Task: estimate the LDA result for the Pb5S2Se3(100) surface (space group No. 71) (8.5 Å slab) (remark: doubtful: it includes the strain energy of another functional's geometry).
Answer: surface energy γ 0.51 J/m^2